At the DFT (PBEsol) level, rhombohedral Ba1 Ga2 Ge1 O6 [R-3, rhombohedral] shows a formation energy of -2.17 eV/atom. At the r2SCAN meta-GGA level, ZnCdNbN3 [Cm] shows a mean electron effective mass of 1.11 m_e.